With DFT-r2SCAN, we obtain for cubic MgCd$_{3}$O$_{4}$ [P-43m] a single-axis rms displacement u$_{rms}$ (Mg, 0 K) of 0.052 angstrom, a single-axis rms displacement u$_{rms}$ (Cd, 0 K) of 0.042 angstrom and a single-axis rms displacement u$_{rms}$ (O, 0 K) of 0.058 angstrom.
Calculations on monoclinic barium orthotitanate with DFT-r2SCAN yield a dω_max/dP of 4.6 cm-1/GPa, a Grüneisen parameter of the highest-frequency mode of 0.41, a lowest Grüneisen parameter among modes from 50 cm-1 upward of 0.13 and a modulus of volume elasticity of 69 GPa.
Calculations on orthorhombic WMoS$_{4}$ [Amm2] with HSE06 + SOC yield a thermoelectric power of the undoped crystal at 900 K of -69 uV/K.
Calculations on C16H8Cl2Cu2N4O2 [P-1] with r²SCAN + SOC (remark: The undoped crystal's own electrons and holes change the coefficient by 10 μV/K or more up to 10¹⁹ per cm³ at 300 K, up to 10²⁰ at 600 K and up to 10²¹ at 900 K, and the second set's often at heavier doping and lower temperature too. Those values hang on the gap, and on giving electrons and holes the same relaxation time. r2SCAN usually makes a gap too narrow. HSE06 gives these bands a gap of 0.80 eV; The holes are so heavy that they may hop rather than move in bands, which the calculation assumes) yield a thermoelectric power of the undoped crystal at 300 K of -41 uV/K, a thermoelectric power of the undoped crystal at 600 K of 95 uV/K and a thermoelectric power of the undoped crystal at 900 K of 142 uV/K.
Calculations on p-type transport in monoclinic magnesium sesquicarbide (Mg$_{2}$C$_{3}$) [C2/m] with HSE06 + SOC yield an absolute Seebeck coefficient S(T = 900 K) at doping level N = 1e+18 cm⁻³ of 788 uV/K, an absolute Seebeck coefficient S(T = 900 K) at doping level N = 1e+19 cm⁻³ of 590 uV/K, an absolute Seebeck coefficient S(T = 900 K) at doping level N = 1e+20 cm⁻³ of 394 uV/K and an absolute Seebeck coefficient S(T = 900 K) at doping level N = 1e+21 cm⁻³ of 217 uV/K.
With DFT-r2SCAN, we obtain for monoclinic Sr$_{2}$RhF$_{8}$ [C2/m] a formation energy per atom of -3.1 eV atom⁻¹.
With r²SCAN+rVV10, we obtain for monoclinic AlC$_{4}$N$_{2}$H$_{4}$Br$_{3}$ [C2/c] an rms displacement u$_{rms}$ of Br along [100] at T = 298 K of 0.179 angstrom, an RMS atomic displacement (Br, b axis, 298 K) of 0.175 angstrom and a root mean square atomic displacement (Br, ∥ c, 298 K) of 0.167 angstrom.
Calculations on tetragonal In$_{2}$GeTe$_{4}$ [I-4] with r²SCAN+rVV10 yield a calculated band-gap energy of 0.8 eV.
Calculations on orthorhombic SrSi$_{6}$N$_{8}$ [Imm2] with DFT-r2SCAN yield a N rms displacement ⟨u²⟩^(1/2) per Cartesian component at 0 K of 5.1 pm, a N rms displacement ⟨u²⟩^(1/2) per Cartesian component at 300 K of 6.9 pm, a Si rms displacement ⟨u²⟩^(1/2) per Cartesian component at 0 K of 3.9 pm, a Si rms displacement ⟨u²⟩^(1/2) per Cartesian component at 300 K of 5.4 pm, a Sr rms displacement ⟨u²⟩^(1/2) per Cartesian component at 0 K of 4.8 pm and a Sr rms displacement ⟨u²⟩^(1/2) per Cartesian component at 300 K of 11.1 pm.
Calculations on cubic K$_{2}$Sn$_{2}$O$_{3}$ (temperature: 300 K) with DFT-r2SCAN yield an ω at 50% κ$_{ph}$ accumulation of 30 1/cm and an ω at 90% κ$_{ph}$ accumulation of 100 1/cm.
With r²SCAN+rVV10 and r²SCAN, we obtain for monoclinic Pb$_{5}$S$_{2}$I$_{6}$ [C2/m] an average longitudinal optical (LO) phonon energy of 15 meV.
Calculations on electrons in ZnAl2Se2S2 [C2] with HSE06 + SOC yield a highest power factor normalised by the relaxation time at 300 K with a Seebeck coefficient of magnitude no less than 100 microvolts per K of 2.3 ×10¹⁰ W/(m K² s) and a highest power factor normalised by the relaxation time at 600 K with a Seebeck coefficient of magnitude no less than 100 microvolts per K of 19 ×10¹⁰ W/(m K² s).